Simulation summary

Within LDA, P42/nmc tetragonal ZrO2, La on 6.25% of cation sites, compensating O vacancies on 1.56% of O sites (clamped to the polar phase's (111) plane at +1% biaxial strain, in its own lowest orientation, one quasi-random Zr30La2O63 cell) (remark: not checked against measurements) is found to have a shortest edge of the pseudocubic cell of 5.088 Å, a middle edge of the pseudocubic cell of 5.088 Å and a longest edge of the pseudocubic cell of 5.172 Å.

Gd-doped monoclinic HfO2 (P21/c) with Gd on 12.5% of cation sites and charge-compensating vacancies on 3.12% of O sites (clamped to the polar phase's (001) plane at +2% biaxial strain, in its own lowest orientation, one quasi-random Hf28Gd4O62 cell) was studied in PBEsol (remark: not checked against measurements), where its shortest edge of the pseudocubic cell equals 5.161 Å, its middle edge of the pseudocubic cell equals 5.165 Å and its longest edge of the pseudocubic cell equals 5.355 Å.